{"compound": "SnGeSi2", "space_group": "I-42d", "method": "r²SCAN", "bulk modulus B0 [GPa]": 73}
{"compound": "SbTe₂", "space_group": "C2/m, no. 12", "method": "r2SCAN+rVV10", "bulk modulus B0 [GPa]": 21}
{"compound": "CuAu₂O₄", "space_group": "I4₁/a, no. 88", "method": "r2SCAN+U+rVV10", "bulk modulus B0 [GPa]": 131}
{"compound": "cubic CaGeO₃ perovskite", "experimental value": "CaGeO3 (GdFeO3-type perovskite, Pnma): bulk modulus = 194 GPa (isothermal, from high-pressure compression)", "method": "r2SCAN+rVV10", "bulk modulus B0 [GPa]": 211}
{"compound": "MgAuIn", "space_group": "F-43m", "method": "PBEsol", "bulk modulus B0 [GPa]": 73}
{"compound": "NaV₆O₁₅", "space_group": "P-1, no. 2", "method": "r²SCAN", "bulk modulus B0 [GPa]": 80}
{"compound": "YNiGa3Ge", "space_group": "I4mm", "method": "r²SCAN", "bulk modulus B0 [GPa]": 93}
{"compound": "CaV4O9", "space_group": "P4/n", "method": "r2SCAN+U", "bulk modulus B0 [GPa]": 65}